{"compound": "Sn3Te2Se", "space_group": "Pnma", "system": "temperature: 300", "method": "r2SCAN+rVV10", "phonon thermal conductivity κ_ph in the direction where it is highest, from the Boltzmann equation with r2SCAN at room temperature [W m⁻¹ K⁻¹]": 1.63, "κ_L (avg., isotopically pure, 300 K, r2SCAN-BTE) [W m⁻¹ K⁻¹]": 1.00, "4-phonon to total scattering rate ratio for heat-carrying modes (phonon BTE, r2SCAN, 300 K) [%]": 15.9, "thermal-conductivity-weighted median phonon mean free path at room temperature from r2SCAN BTE calculations [nm]": 14.2, "r2SCAN phonon thermal conductivity in the a direction at room temperature from Boltzmann transport theory [W m⁻¹ K⁻¹]": 0.56, "lattice thermal cond. κ_latt ∥ b (T = 300 K, r2SCAN, Boltzmann eq.) [W m⁻¹ K⁻¹]": 1.63}